Simulation summary

Task: estimate the DD-PBE0 on HSE06 geometries result for an interstitial Y atom in diamond cubic Si (charge +2, spin 1/2, about C3v symmetry, nucleus: Si with 4 Si at 2.35 to 2.36 Å, 6.11 Å from the atom with the most spin, mean of 6 alike) (remark: the isotropic part lacks core polarization).
Answer: ²⁹Si a_iso -8.57 MHz and b(²⁹Si) (A∥ = a + 2b) -0.43 MHz

Task: estimate the DD-PBE0 on HSE06 geometries result for Cl on C's site next to interstitial O in 4H-SiC in P63mc (4H polytype, charge 0, spin 1/2, on the quasi-cubic site of C, about Cs symmetry, nucleus: Si with 4 C at 1.90 to 1.91 Å, 3.38 Å from the atom with the most spin) (remark: the isotropic part lacks core polarization).
Answer: ²⁹Si a_iso -54.3 MHz and b(²⁹Si) (A∥ = a + 2b) -2.22 MHz